Computed values

Mn<sub>7</sub>Pt (space group P-6m2, No. 187) (same cell size and shape as PtNi<sub>7</sub>) was studied in DFT-PBEsol (remark: doubtful), where its magnetic moment equals 0.1 μB per atom.
Within r2SCAN+rVV10, Sn<sub>3</sub>VSe<sub>8</sub> (space group P2/m, No. 10) is found to have a calculated energy band gap of 0.0 eV.
Within HISS, Cu<sub>8</sub>Mo (space group I4/mmm, No. 139) is found to have a calculated energy band gap of 0.0 eV.
Within DFT-r2SCAN, La2CuN3 (space group Immm) (-1.2% biaxial strain in the (100) plane) (remark: doubtful) is found to have a near-E<sub>F</sub> spin polarization of -54.20 %.